DFT results

amorphous SiO2 with 4.1 OH per nm², reaction O-H* + RuCp2 → O-Ru(C5H5)* + CpH (RuCp2 = bis(cyclopentadienyl)ruthenium) at a full inhibitor layer of acetic acid (bound by AcOH + OH* → C2H3O2* + H2O; 3.4 per nm²), 1.45 nm² cell by HSE06-D3(BJ)//r2SCAN+rVV10 (remark: not checked against measurements; an unconfirmed saddle; one patch of a glass that a learned potential made; the slab has a lower form) -> apparent activation energy relative to the separated reactants 2.88 eV, activation barrier from the adsorbed state 3.57 eV, shift of the transition-state energy by the inhibitor, inhibited less uninhibited surface, each at its best site 2.10 eV
RuO₂ on Ru(10-15) by rev-vdW-DF2 -> shortest ruthenium-ruthenium bond from adsorbate to surface 2.57 angstrom, shortest O-Ru distance (adsorbate O, surface Ru) 1.99 angstrom, maximum Ru–O bond distance in the adsorbate 1.96 angstrom